reaction Rh(acac)(cod)* → Rh(cyclo[CCH2CH2CHCHCH2CH2CH])(acac)* + H* on Rh(211) precovered with 7.9 O per nm², 1.78 nm² cell, acac: acetylacetonate, cod: 1,5-cyclooctadiene by harmonic transition-state theory on RPBE//rev-vdW-DF2 (remark: the surface itself rearranges; may be too fast, as any rise to the separated fragments isn't counted; the reactant is unbound in this method, so this means little) => log10 of the forward rate constant in s⁻¹ (200 °C) -1.2, log10 of the forward rate constant in s⁻¹ (300 °C) 1.2, log10 of the forward rate constant in s⁻¹ (400 °C) 2.9
the reaction CCHCHCHCHC* → CCHCHCCHC* + H* on Al/Ru-terminated RuAl(110) by harmonic transition-state theory on optB88-vdW//rev-vdW-DF2 (remark: the same calculation in rev-vdW-DF2 missed its lab check on barriers) => log10 of the forward rate constant in s⁻¹ (200 °C) 7.2, log10 of the forward rate constant in s⁻¹ (300 °C) 8.3, log10 of the forward rate constant in s⁻¹ (400 °C) 9.1, log10 of the backward rate constant in s⁻¹ (300 °C, per site at unit coverages) 7.9
reaction Ir(MeCp)(chd)* → Ir(cyclo[CH2CHCHCHCHCH])(MeCp)* + H* on Ir(211), chd: 1,3-cyclohexadiene by harmonic transition-state theory on RPBE//rev-vdW-DF2 (remark: an adsorbate's ring lies on the surface, and has nearly left its metal; DFT didn't follow the whole path) => log10 of the forward rate constant in s⁻¹ (200 °C) 2.1, log10 of the forward rate constant in s⁻¹ (300 °C) 4.0, log10 of the forward rate constant in s⁻¹ (400 °C) 5.2
HCN(ads) → CH(ads) + N(ads) on Al-terminated NiAl(100) by harmonic transition-state theory on RPBE//rev-vdW-DF2 => log10 of the forward rate constant in s⁻¹ (200 °C) -0.8, log10 of the forward rate constant in s⁻¹ (300 °C) 1.6, log10 of the forward rate constant in s⁻¹ (400 °C) 3.4, log10 of the backward rate constant in s⁻¹ (300 °C, per site at unit coverages) -6.4, log10 of the reaction probability per collision from the gas (300 °C) -0.9
the reaction Al(C2H5)2(Cp)* → Al(C2H5)(Cp)* + C2H5* on Al/Cu-terminated η2-CuAl(001) (axes b < c < a) by harmonic transition-state theory on optB88-vdW//rev-vdW-DF2 (remark: the same calculation in rev-vdW-DF2 missed its lab check on barriers; an adsorbate's ring lies on the surface, and has nearly left its metal) => log10 of the forward rate constant in s⁻¹ (200 °C) 11.4, log10 of the forward rate constant in s⁻¹ (300 °C) 12.0, log10 of the forward rate constant in s⁻¹ (400 °C) 12.4
splitting of surface-bound CH3CH(CH3)OH into surface-bound CH3C(CH3)OH and one H adatom on Mo(110) with C6H5C2H5 preadsorbed at an areal density of 1.7 nm⁻², 1.75 nm² cell, PhEt: ethylbenzene by harmonic transition-state theory on optB88-vdW//rev-vdW-DF2 (remark: the same calculation in rev-vdW-DF2 missed its lab check on clean surfaces' barriers; the search may have missed a lower arrangement of the layer; may be too fast, as any rise to the separated fragments isn't counted) => log10 of the forward rate constant in s⁻¹ (200 °C) 3.2, log10 of the forward rate constant in s⁻¹ (300 °C) 4.9, log10 of the forward rate constant in s⁻¹ (400 °C) 6.1
the reaction CH3CH(CH3)OH* → CH3CH(CH2)OH* + H* on Ru(0001) precovered with 1.3 hfac per nm², 1.59 nm² cell, hfac: hexafluoroacetylacetonate by harmonic transition-state theory on optB88-vdW//rev-vdW-DF2 (remark: the same calculation in rev-vdW-DF2 missed its lab check on clean surfaces' barriers; may be too fast, as any rise to the separated fragments isn't counted) => log10 of the forward rate constant in s⁻¹ (200 °C) 5.8, log10 of the forward rate constant in s⁻¹ (300 °C) 6.9, log10 of the forward rate constant in s⁻¹ (400 °C) 7.7
reaction Al(N(CH3)2)* + H* → Al* + HN(CH3)2* on Al-terminated D023-ZrAl3(110) by harmonic transition-state theory on rev-vdW-DF2 (remark: this method missed its lab check on barriers; the saddle is only one stage's, and another may be higher; DFT didn't follow the whole path) => log10 of the forward rate constant in s⁻¹ (200 °C, per site at unit coverages) -2.7, log10 of the forward rate constant in s⁻¹ (300 °C, per site at unit coverages) 0.3, log10 of the forward rate constant in s⁻¹ (400 °C, per site at unit coverages) 2.5, log10 of the backward rate constant in s⁻¹ (300 °C, per site at unit coverages) 1.5